Computed values

YTa₂N₄ (space group Cmcm, #63) | DFT-r2SCAN | E_form: -1.6 eV atom⁻¹
hexagonal MoS₂ (0001)/rhombohedral MgTiO₃ (0001) interface | r2SCAN+rVV10 with HSE06 band edges | barrier height for holes going from the film to the substrate: 1.31 eV | barrier height for electrons going from the substrate to the film: -2.51 eV